DFT results

| Formula | System | Functional | H–As bond length at the defect (64-site supercell, single k-point) [Å] | Be–H bond length at the defect (64-site supercell, single k-point) [Å] |
|---|---|---|---|---|
| AlAs | defect pair of Al-site Be and a H interstitial, charge state 0, C_3v symmetry | HSE06 at r2SCAN's lattice | 1.526 | 1.778 |